## Na2LiAlH6 [Fm-3m, cubic]
PBE results
hole conductivity effective mass (directional harmonic mean): 0.634 m0

## CsNiCl3-type cesium cadmium bromide, uniaxial strain ∥ [0001]: +1%, transverse dimensions constant
PBEsol results
remark: doubtful
hole conductivity effective mass (directional harmonic mean): 0.930 m0

## theta-aluminum oxide, biaxial ε∥ = -2%, (001) plane
PBE+D3 results
hole conductivity effective mass (directional harmonic mean): 3.913 m0

## Cd6Se5Te [Cm, monoclinic], biaxial ε∥ = +1.6%, (100) plane
LDA results
remark: doubtful: the gap is so narrow that the bands may be inverted
hole conductivity effective mass (directional harmonic mean): 0.114 m0

## Pb5S3Te2 [R-3m], +1.6% biaxial strain in the (0001) plane, other dimensions held
PBEsol results
hole conductivity effective mass (directional harmonic mean): 0.128 m0
strain-induced change in total energy: 5.116 meV per atom
average in-plane stress (tensile positive): 1.782 GPa

## PbAl2B2O7 [R32]
r2SCAN+rVV10 results
hole conductivity effective mass (directional harmonic mean): 2.913 m0

## ordered Zr0.5Ti0.5O2 [Pmn21, orthorhombic]
PBEsol results
remark: doubtful
hole conductivity effective mass (directional harmonic mean): 4.410 m0

## ordered AlP0.5As0.5 [R3m, rhombohedral]
PBE+D4 results
hole conductivity effective mass (directional harmonic mean): 0.285 m0
Voigt–Reuss–Hill shear modulus: 44.97 GPa
VRH Young's modulus: 113.6 GPa
single-crystal elastic constant C11: 148.8 GPa
single-crystal elastic constant C12: 50.18 GPa